Computed values

ωB97X-D3(BJ) run on the gas-phase reaction Hf(CH3O)(MeCp)2(CH3) + SiH(NH2)3 → HfH(CH3O)(MeCp)2 + Si(CH3)(NH2)3, second reactant: a molecular model of a hydride on nitride; surface modeled: silicon nitride finished: r(Hf–H) for the bond formed in the first product = 1.85 Å, Mayer bond order of the new Hf-H bond in the first product = 0.96, q_Hirshfeld(Hf) in product 1 = 0.49 e, length of the newly formed Si–C bond in the second product = 1.87 Å, Mayer bond index for the Si-C bond formed in the second product = 1.12, Hirshfeld charge of the silicon atom in the second product = 0.45 e
ωB97X-D3(BJ) run on gas-phase reaction HfCpCl3 + SiH(OSiH3)3 → HfHCpCl2 + SiCl(OSiH3)3, second reactant: a molecular model of a hydride; surface modeled: silica finished: r(Hf–H) for the bond formed in the first product = 1.83 Å, Mayer bond order of the new Hf-H bond in the first product = 0.97, q_Hirshfeld(Hf) in product 1 = 0.54 e, length of the newly formed Si–Cl bond in the second product = 2.06 Å, Mayer bond index for the Si-Cl bond formed in the second product = 1.12, Hirshfeld atomic charge of silicon at the reaction centre in the second product = 0.57 e
ωB97X-D3(BJ) run on gas-phase reaction HfI4 + SiH(OSiH3)3 → HfHI3 + SiI(OSiH3)3, second reactant: a molecular model of a hydride; surface modeled: silica finished: r(Hf–H) for the bond formed in the first product = 1.82 Å, Mayer bond order of the new Hf-H bond in the first product = 0.99, q_Hirshfeld(Hf) in product 1 = 0.46 e, length of the newly formed Si–I bond in the second product = 2.43 Å, Mayer bond index for the Si-I bond formed in the second product = 1.07, Hirshfeld atomic charge of silicon at the reaction centre in the second product = 0.53 e
ωB97X-D3(BJ) run on ligand redistribution Hf(CH₃O)₄(g) + BH₃(g) → HfH(CH₃O)₃(g) + BH₂OCH₃(g) finished: r(Hf–H) for the bond formed in the first product = 1.87 Å, Mayer bond order of the new Hf-H bond in the first product = 0.95, q_Hirshfeld(Hf) in product 1 = 0.79 e, length of the newly formed B–O bond in the second product = 1.34 Å, Mayer bond index for the B-O bond formed in the second product = 1.38, Hirshfeld charge of the boron atom in the second product = 0.19 e
ωB97X-D3(BJ) run on ligand redistribution HfI₄(g) + Si₂H₆(g) → HfHI₃(g) + SiH₃SiH₂I(g) finished: r(Hf–H) for the bond formed in the first product = 1.82 Å, Mayer bond order of the new Hf-H bond in the first product = 0.99, q_Hirshfeld(Hf) in product 1 = 0.46 e, length of the newly formed Si–I bond in the second product = 2.43 Å, Mayer bond index for the Si-I bond formed in the second product = 1.12, Hirshfeld atomic charge of silicon at the reaction centre in the second product = 0.19 e
ωB97X-D3(BJ) run on gaseous HfHF2, name: difluorohydridohafnium finished: Hf–H distance = 1.872 Å, distance between the central Hf atom and a coordinating F atom = 1.909 Å, F-Hf-F bond angle = 124 degrees, F-Hf-H bond angle = 118 degrees
ωB97X-D3(BJ) run on ligand redistribution Hf(CH₃O)₄(g) + Si₂H₆(g) → HfH(CH₃O)₃(g) + CH₃OSiH₂SiH₃(g) finished: r(Hf–H) for the bond formed in the first product = 1.87 Å, Mayer bond order of the new Hf-H bond in the first product = 0.95, q_Hirshfeld(Hf) in product 1 = 0.79 e, length of the newly formed Si–O bond in the second product = 1.65 Å, Mayer bond index for the Si-O bond formed in the second product = 1.14, Hirshfeld atomic charge of silicon at the reaction centre in the second product = 0.29 e
ωB97X-D3(BJ) run on gaseous HfHF2⁺, singlet, cation of: difluorohydridohafnium finished: Hf–H distance = 1.795 Å, distance between the central Hf atom and a coordinating F atom = 1.836 Å, F-Hf-F bond angle = 109 degrees, F-Hf-H bond angle = 104 degrees